rVV10 predicts that CaMgAsCl in R-3m has a V/N of 24.7 Å^3/atom.